Q: What does HLE16 give for ordered In$_{0.5}$Ga$_{0.5}$As$_{0.25}$P$_{0.25}$Sb$_{0.5}$ (space group #3) ((1,1) superlattice)?
A: The reflectance at 589 nm is 33.06 %, the refractive index at 589 nm is 3.355, the extinction coefficient at 589 nm is 1.040, the refractive index at 193 nm is 1.092 and the extinction coefficient at 193 nm is 2.221.

Task: estimate the GGA-PBEsol result for Cu$_3$Ni (space group #139).
Answer: reflectance at 589 nm 64.00 %, refractive index at 589 nm 2.322, extinction coefficient at 589 nm 3.842, refractive index at 193 nm 1.166 and extinction coefficient at 193 nm 1.794

Task: estimate the evGW@r2SCAN result for Mg3ZnSe4 (space group P-43m).
Answer: reflectance at 589 nm 12.88 %, refractive index at 589 nm 2.119, extinction coefficient at 589 nm 0.000, refractive index at 193 nm 3.056 and extinction coefficient at 193 nm 0.704

Task: estimate the HSE06+BSE result for Bi$_2$CaO$_4$ (space group #12).
Answer: reflectance at 589 nm 17.38 % and refractive index at 589 nm 2.430